Relaxed structures from a DFT study of Zn on Ga's site at the Ga core of the Lomer edge dislocation in GaP (F-43m)

They can include metastable forms and reference structures, such as a clean host or a free molecule. Learned potentials proposed many of the starting structures, and made any amorphous part.

The defect in the dipole's cell (Ga279P280Zn, charge +1), relaxed in r2SCAN:
560
Lattice="19.1433 -19.3605 -1.9294 19.1434 19.3605 1.9258 0 0 15.4207" pbc="T T T"
Ga 19.172 -17.298 -0.001
P 17.368 -15.866 -0.002
P 21.189 -15.915 -0.003
Ga 19.659 -11.77 -0.003
Ga 23.495 -11.799 -0.003
Ga 15.912 -11.673 -0.002
Ga 12.148 -11.512 -0.002
P 21.593 -10.386 -0.003
P 25.489 -10.447 -0.001
P 10.207 -10.26 -0.002
P 14.079 -10.264 -0.002
P 17.821 -10.337 -0.002
Ga 8.276 -6.448 -0.002
Ga 12.142 -6.444 -0.002
Ga 15.885 -6.315 -0.002
Ga 19.598 -6.222 -0.004
Ga 23.45 -6.204 -0.003
Ga 27.378 -6.122 -0.003
Ga 31.321 -6.125 -0.004
P 10.206 -5.211 -0.002
P 6.462 -5.027 -0.002
P 13.957 -5.028 -0.004
P 17.661 -4.839 -0.005
P 21.468 -4.824 -0.003
P 25.354 -4.767 -0.003
P 33.347 -4.769 -0.004
P 29.351 -4.653 -0.003
Ga 8.426 -1.411 -0.005
Ga 12.025 -1.412 0.015
Ga 5.254 -0.801 -0.002
Ga 15.143 -0.791 0.002
Ga 1.456 -0.715 -0.001
Ga 18.949 -0.71 -0.005
Ga 22.829 -0.667 -0.003
Ga 35.869 -0.669 -0.004
Ga 26.779 -0.574 -0.003
Ga 31.92 -0.575 -0.004
P 18.789 -18.643 1.926
Ga 17.586 -14.507 1.925
Ga 21.4 -14.547 1.926
P 23.408 -13.197 1.924
P 19.545 -13.137 1.925
P 15.837 -12.996 1.926
Ga 10.208 -8.975 1.926
Ga 14.076 -8.977 1.927
Ga 17.83 -8.999 1.925
Ga 21.602 -8.996 1.924
Ga 25.484 -9.017 1.926
Ga 29.351 -9.029 1.924
P 8.269 -7.718 1.931
P 12.144 -7.716 1.93
P 15.949 -7.628 1.925
P 19.692 -7.59 1.924
P 23.529 -7.607 1.925
P 27.417 -7.559 1.925
Ga 10.205 -3.953 1.911
Ga 6.539 -3.742 1.938
Ga 13.884 -3.745 1.94
Ga 17.48 -3.493 1.929
Ga 21.287 -3.45 1.924
Ga 25.222 -3.37 1.924
Ga 33.477 -3.372 1.924
Ga 29.35 -3.222 1.924
P 4.914 -2.127 1.937
P 15.509 -2.132 1.933
P 19.285 -2.061 1.924
P 23.143 -2.03 1.924
P 35.558 -2.031 1.924
P 27.151 -1.925 1.924
P 31.551 -1.926 1.924
Ga 3.895 2.027 1.936
Ga 16.523 2.021 1.927
Ga 20.385 2.062 1.925
Ga 24.172 2.119 1.925
Ga 34.53 2.119 1.924
Ga 27.7 2.574 1.924
Ga 31.002 2.573 1.924
P 10.211 3.003 1.928
P 6.004 3.339 1.926
P 14.419 3.337 1.921
P 18.371 3.445 1.924
P 22.191 3.493 1.925
P 25.757 3.77 1.924
P 32.945 3.77 1.924
P 29.351 4.119 1.924
Ga 8.265 7.432 1.928
Ga 12.143 7.414 1.918
Ga 16.065 7.559 1.925
Ga 19.899 7.589 1.925
Ga 23.645 7.686 1.924
Ga 27.41 7.848 1.924
P 10.207 8.888 1.926
P 14.063 8.904 1.925
P 17.965 8.975 1.927
P 21.737 9.024 1.925
P 25.479 9.095 1.925
Ga 23.676 13.045 1.924
Ga 19.959 13.136 1.925
Ga 16.105 13.151 1.926
P 18.088 14.534 1.925
P 21.899 14.521 1.925
P 8.469 -2.467 2.003
P 11.946 -2.486 2.011
Ga 12.569 1.82 1.95
Ga 7.898 1.872 1.967
Ga 19.172 -17.298 3.854
P 17.367 -15.866 3.853
P 21.186 -15.915 3.853
Ga 19.66 -11.77 3.852
Ga 23.496 -11.8 3.852
Ga 15.912 -11.673 3.854
Ga 12.148 -11.511 3.854
P 21.595 -10.386 3.852
P 25.492 -10.45 3.852
P 10.207 -10.259 3.855
P 14.079 -10.265 3.855
P 17.822 -10.337 3.853
Ga 8.29 -6.431 3.859
Ga 12.123 -6.428 3.857
Ga 15.886 -6.319 3.855
Ga 19.601 -6.225 3.853
Ga 23.451 -6.204 3.852
Ga 27.379 -6.122 3.852
Ga 31.322 -6.124 3.852
P 10.203 -5.175 3.865
P 6.459 -5.033 3.867
P 13.959 -5.038 3.867
P 17.664 -4.845 3.856
P 21.469 -4.824 3.852
P 25.355 -4.767 3.852
P 33.346 -4.769 3.852
P 29.351 -4.653 3.852
Ga 11.425 -1.151 3.909
Ga 9.007 -1.14 3.908
Ga 5.317 -0.78 3.866
Ga 15.11 -0.791 3.864
Ga 1.466 -0.711 3.857
Ga 18.95 -0.712 3.854
Ga 22.83 -0.668 3.852
Ga 35.871 -0.669 3.852
Ga 26.78 -0.574 3.852
Ga 31.921 -0.574 3.852
P 7.419 0.53 3.864
P 13.009 0.519 3.873
P 3.519 0.675 3.856
P 16.901 0.673 3.853
P 20.771 0.717 3.852
P 24.655 0.787 3.852
P 34.047 0.787 3.851
P 28.231 1.294 3.852
P 30.472 1.294 3.852
Ga 10.208 4.469 3.86
Ga 6.158 4.727 3.857
Ga 14.261 4.718 3.851
Ga 18.159 4.811 3.853
Ga 21.972 4.852 3.853
Ga 25.657 5.09 3.852
Ga 33.044 5.091 3.852
Ga 29.351 5.364 3.852
P 8.248 5.982 3.855
P 12.167 5.976 3.854
P 16.15 6.162 3.853
P 20.014 6.223 3.853
P 23.72 6.364 3.852
P 27.417 6.569 3.852
P 31.284 6.569 3.852
Ga 14.07 10.335 3.853
Ga 17.957 10.362 3.854
Ga 21.73 10.362 3.852
Ga 25.482 10.381 3.854
P 16.026 11.748 3.853
P 23.611 11.734 3.853
P 12.141 11.8 3.854
P 19.867 11.771 3.854
Ga 18.268 15.907 3.854
Ga 22.079 15.87 3.856
P 20.273 17.299 3.854
P 18.789 -18.644 5.78
Ga 17.586 -14.507 5.781
Ga 21.399 -14.547 5.78
P 23.407 -13.196 5.78
P 19.544 -13.137 5.78
P 15.837 -12.995 5.781
Ga 10.207 -8.972 5.783
Ga 14.072 -8.973 5.781
Ga 17.829 -8.999 5.78
Ga 21.602 -8.997 5.779
Ga 25.484 -9.016 5.779
Ga 29.351 -9.029 5.781
P 8.27 -7.714 5.785
P 12.141 -7.711 5.784
P 15.949 -7.63 5.783
P 19.693 -7.592 5.781
P 23.529 -7.607 5.779
P 27.418 -7.558 5.779
Ga 10.206 -3.884 5.79
Ga 6.57 -3.709 5.788
Ga 13.851 -3.715 5.787
Ga 17.476 -3.486 5.782
Ga 21.288 -3.45 5.78
Ga 25.223 -3.369 5.78
Ga 33.478 -3.372 5.78
Ga 29.35 -3.222 5.78
P 8.453 -2.43 5.79
P 11.965 -2.44 5.793
P 4.915 -2.123 5.786
P 15.507 -2.131 5.784
P 19.287 -2.062 5.781
P 23.144 -2.03 5.78
P 35.558 -2.03 5.779
P 27.151 -1.925 5.78
P 31.551 -1.926 5.779
Ga 12.56 1.844 5.795
Ga 7.87 1.854 5.795
Ga 3.89 2.023 5.786
Ga 16.53 2.017 5.784
Ga 20.387 2.061 5.781
Ga 24.173 2.119 5.78
Ga 34.529 2.119 5.779
Ga 27.7 2.574 5.779
Ga 31.002 2.574 5.78
P 10.208 2.995 5.785
P 5.994 3.339 5.783
P 14.426 3.337 5.783
P 18.374 3.445 5.781
P 22.192 3.493 5.78
P 25.757 3.77 5.78
P 32.945 3.77 5.779
P 29.351 4.119 5.78
Ga 8.27 7.426 5.784
Ga 12.145 7.419 5.784
Ga 16.063 7.556 5.781
Ga 19.899 7.589 5.78
Ga 23.645 7.685 5.78
Ga 27.41 7.849 5.78
P 10.208 8.888 5.782
P 14.065 8.906 5.782
P 17.964 8.973 5.781
P 21.737 9.025 5.78
P 25.478 9.094 5.782
Ga 23.676 13.044 5.782
Ga 19.96 13.137 5.782
Ga 16.105 13.151 5.781
P 18.088 14.534 5.781
P 21.898 14.52 5.784
Ga 19.171 -17.298 7.707
P 17.367 -15.866 7.708
P 21.186 -15.915 7.708
Ga 19.659 -11.77 7.708
Ga 23.494 -11.798 7.707
Ga 15.91 -11.672 7.709
Ga 12.147 -11.511 7.709
P 21.593 -10.385 7.707
P 25.488 -10.446 7.705
P 10.207 -10.26 7.709
P 14.077 -10.263 7.709
P 17.821 -10.337 7.708
Ga 8.289 -6.421 7.709
Ga 12.123 -6.418 7.709
Ga 15.879 -6.312 7.708
Ga 19.599 -6.223 7.707
Ga 23.451 -6.204 7.707
Ga 27.379 -6.122 7.707
Ga 31.322 -6.124 7.708
P 10.203 -5.172 7.709
P 6.46 -5.022 7.71
P 13.958 -5.029 7.708
P 17.663 -4.843 7.708
P 21.469 -4.824 7.708
P 25.355 -4.767 7.707
P 33.347 -4.769 7.707
P 29.351 -4.653 7.707
Ga 9.005 -1.174 7.711
Ga 11.427 -1.183 7.713
Ga 5.326 -0.777 7.711
Ga 15.099 -0.787 7.709
Ga 1.468 -0.709 7.71
Ga 18.947 -0.711 7.709
Ga 22.829 -0.668 7.708
Ga 35.871 -0.668 7.706
Ga 26.78 -0.574 7.707
Ga 31.921 -0.574 7.707
P 7.43 0.524 7.713
P 12.998 0.514 7.704
P 3.52 0.673 7.71
P 16.899 0.671 7.71
P 20.77 0.716 7.708
P 24.656 0.787 7.708
P 34.047 0.787 7.706
P 28.231 1.294 7.707
P 30.472 1.294 7.707
Ga 10.207 4.46 7.72
Ga 6.155 4.727 7.711
Ga 14.264 4.718 7.716
Ga 18.16 4.811 7.71
Ga 21.972 4.852 7.708
Ga 25.657 5.09 7.707
Ga 33.044 5.091 7.707
Ga 29.351 5.364 7.707
P 8.248 5.98 7.71
P 12.167 5.973 7.712
P 16.151 6.163 7.709
P 20.015 6.223 7.708
P 23.72 6.364 7.708
P 27.417 6.569 7.708
P 31.284 6.57 7.707
Ga 14.071 10.336 7.71
Ga 17.958 10.363 7.708
Ga 21.731 10.363 7.708
Ga 25.484 10.385 7.708
P 16.027 11.749 7.709
P 23.611 11.735 7.71
P 12.141 11.801 7.709
P 19.867 11.771 7.708
Ga 18.27 15.909 7.709
Ga 22.087 15.88 7.71
P 20.273 17.299 7.709
P 18.788 -18.644 9.635
Ga 17.584 -14.507 9.635
Ga 21.396 -14.546 9.634
P 23.403 -13.195 9.634
P 19.542 -13.136 9.635
P 15.836 -12.995 9.636
Ga 10.208 -8.97 9.636
Ga 14.072 -8.971 9.636
Ga 17.828 -8.998 9.636
Ga 21.601 -8.996 9.635
Ga 25.483 -9.017 9.634
Ga 29.349 -9.029 9.635
P 8.272 -7.71 9.635
P 12.141 -7.709 9.634
P 15.948 -7.627 9.635
P 19.691 -7.59 9.635
P 23.529 -7.607 9.635
P 27.417 -7.558 9.635
Ga 10.204 -3.885 9.629
Ga 6.572 -3.705 9.631
Ga 13.853 -3.711 9.628
Ga 17.473 -3.482 9.632
Ga 21.286 -3.448 9.635
Ga 25.222 -3.369 9.635
Ga 33.478 -3.372 9.634
Ga 29.349 -3.222 9.635
P 8.454 -2.426 9.633
P 11.963 -2.447 9.627
P 4.916 -2.121 9.636
P 15.508 -2.128 9.633
P 19.286 -2.06 9.637
P 23.144 -2.029 9.635
P 35.558 -2.03 9.634
P 27.151 -1.925 9.635
P 31.55 -1.926 9.634
Ga 12.585 1.812 9.645
Ga 7.878 1.859 9.629
Ga 3.89 2.024 9.635
Ga 16.528 2.019 9.64
Ga 20.386 2.062 9.636
Ga 24.173 2.119 9.635
Ga 34.529 2.119 9.634
Ga 27.7 2.574 9.635
Ga 31.002 2.573 9.635
P 10.209 2.99 9.642
P 5.994 3.339 9.637
P 14.429 3.337 9.641
P 18.374 3.445 9.637
P 22.192 3.493 9.636
P 25.757 3.77 9.635
P 32.945 3.77 9.634
P 29.351 4.119 9.635
Ga 8.264 7.432 9.635
Ga 12.144 7.415 9.644
Ga 16.065 7.559 9.637
Ga 19.9 7.59 9.636
Ga 23.647 7.687 9.635
Ga 27.411 7.849 9.635
P 10.207 8.888 9.637
P 14.064 8.905 9.637
P 17.966 8.976 9.635
P 21.738 9.025 9.635
P 25.479 9.096 9.636
Ga 19.962 13.139 9.636
Ga 23.683 13.053 9.636
Ga 16.106 13.152 9.637
P 18.089 14.535 9.636
P 21.9 14.522 9.636
Ga 9.023 -1.128 11.511
Ga 11.445 -1.134 11.505
Ga 15.076 -0.765 11.539
Ga 19.169 -17.298 11.562
P 17.365 -15.866 11.563
P 21.182 -15.914 11.563
Ga 19.658 -11.77 11.563
Ga 23.494 -11.799 11.562
Ga 15.912 -11.673 11.563
Ga 12.147 -11.511 11.564
P 21.593 -10.385 11.563
P 25.488 -10.447 11.562
P 10.207 -10.259 11.563
P 14.079 -10.265 11.562
P 17.821 -10.336 11.563
Ga 8.293 -6.427 11.562
Ga 12.124 -6.424 11.561
Ga 15.884 -6.315 11.562
Ga 19.598 -6.221 11.562
Ga 23.45 -6.204 11.562
Ga 27.378 -6.122 11.562
Ga 31.321 -6.125 11.562
P 10.207 -5.169 11.558
P 6.46 -5.032 11.551
P 13.959 -5.033 11.551
P 17.661 -4.84 11.56
P 21.468 -4.823 11.562
P 25.354 -4.767 11.562
P 33.346 -4.769 11.562
P 29.35 -4.653 11.562
Ga 5.325 -0.772 11.553
Ga 1.467 -0.71 11.562
Ga 18.939 -0.704 11.562
Ga 22.828 -0.667 11.562
Ga 35.871 -0.668 11.561
Ga 26.779 -0.574 11.562
Ga 31.921 -0.575 11.562
P 7.424 0.537 11.561
P 13.016 0.529 11.572
P 3.519 0.675 11.563
P 16.893 0.675 11.568
P 20.769 0.716 11.563
P 24.655 0.786 11.563
P 34.047 0.787 11.561
P 28.231 1.294 11.562
P 30.471 1.294 11.562
Ga 10.183 4.465 11.571
Ga 6.151 4.731 11.561
Ga 14.272 4.71 11.587
Ga 18.159 4.812 11.565
Ga 21.972 4.852 11.563
Ga 25.658 5.09 11.563
Ga 33.043 5.091 11.562
Ga 29.351 5.364 11.562
P 8.237 5.991 11.558
P 12.163 5.966 11.566
P 16.153 6.166 11.56
P 20.015 6.223 11.563
P 23.721 6.364 11.562
P 27.417 6.569 11.562
P 31.284 6.57 11.562
Ga 14.071 10.335 11.565
Ga 17.957 10.362 11.564
Ga 21.731 10.363 11.563
Ga 25.486 10.387 11.563
P 16.027 11.749 11.564
P 23.611 11.735 11.561
P 12.14 11.8 11.564
P 19.867 11.771 11.562
Ga 18.27 15.909 11.563
Ga 22.088 15.881 11.562
P 20.273 17.3 11.562
P 8.472 -2.466 13.409
P 11.951 -2.467 13.422
Ga 7.902 1.91 13.445
Zn 12.502 1.877 13.443
P 18.785 -18.642 13.491
Ga 17.585 -14.507 13.49
Ga 21.398 -14.547 13.49
P 23.405 -13.196 13.491
P 19.543 -13.137 13.491
P 15.837 -12.995 13.491
Ga 10.208 -8.975 13.492
Ga 14.076 -8.977 13.489
Ga 17.829 -8.998 13.491
Ga 21.601 -8.996 13.49
Ga 25.484 -9.017 13.49
Ga 29.349 -9.029 13.489
P 8.269 -7.717 13.487
P 12.145 -7.715 13.486
P 15.949 -7.627 13.491
P 19.691 -7.59 13.49
P 23.529 -7.607 13.49
P 27.417 -7.558 13.49
Ga 10.215 -3.942 13.512
Ga 6.542 -3.74 13.478
Ga 13.883 -3.736 13.477
Ga 17.471 -3.482 13.486
Ga 21.284 -3.449 13.49
Ga 25.221 -3.369 13.49
Ga 33.477 -3.372 13.489
Ga 29.349 -3.222 13.49
P 4.916 -2.126 13.479
P 15.502 -2.117 13.476
P 19.283 -2.059 13.488
P 23.142 -2.029 13.49
P 35.558 -2.031 13.489
P 27.15 -1.925 13.49
P 31.55 -1.926 13.49
Ga 3.889 2.03 13.482
Ga 16.496 2.05 13.48
Ga 20.384 2.064 13.489
Ga 24.172 2.119 13.49
Ga 34.528 2.119 13.489
Ga 27.7 2.574 13.49
Ga 31.001 2.573 13.49
P 10.165 3.006 13.484
P 5.987 3.342 13.49
P 14.405 3.325 13.491
P 18.372 3.441 13.49
P 22.192 3.493 13.49
P 25.757 3.77 13.49
P 32.944 3.77 13.49
P 29.351 4.119 13.49
Ga 8.265 7.43 13.49
Ga 12.142 7.413 13.489
Ga 16.064 7.554 13.491
Ga 19.899 7.589 13.491
Ga 23.645 7.686 13.49
Ga 27.411 7.849 13.49
P 10.207 8.888 13.491
P 14.064 8.903 13.491
P 17.964 8.974 13.491
P 21.737 9.025 13.49
P 25.478 9.094 13.488
Ga 23.677 13.045 13.488
Ga 19.96 13.137 13.49
Ga 16.105 13.151 13.491
P 18.088 14.535 13.49
P 21.898 14.52 13.487
P 7.412 0.599 15.411
P 13.029 0.586 15.398
P 3.503 0.69 15.419
P 16.906 0.69 15.41
P 20.771 0.718 15.417
P 24.655 0.787 15.418
P 34.046 0.787 15.417
P 28.231 1.294 15.417
P 30.471 1.294 15.417
Ga 10.182 4.465 15.397
Ga 6.155 4.731 15.417
Ga 14.268 4.711 15.392
Ga 18.157 4.812 15.414
Ga 21.972 4.852 15.417
Ga 25.657 5.09 15.417
Ga 33.044 5.091 15.417
Ga 29.351 5.364 15.417
P 8.239 5.991 15.424
P 12.161 5.965 15.415
P 16.151 6.165 15.423
P 20.014 6.222 15.418
P 23.72 6.364 15.418
P 27.417 6.569 15.417
P 31.284 6.57 15.417
Ga 14.071 10.335 15.418
Ga 17.957 10.361 15.418
Ga 21.73 10.362 15.418
Ga 25.482 10.381 15.416
P 16.026 11.748 15.419
P 23.611 11.734 15.417
P 12.14 11.8 15.419
P 19.867 11.771 15.418
Ga 18.269 15.907 15.418
Ga 22.081 15.871 15.414
P 20.273 17.299 15.416
